AgLaSb2 [P4/nmm, tetragonal] by DFT-PBE → electronic density of states near the Fermi level (within about 0.2 eV) 0.284 states/eV per atom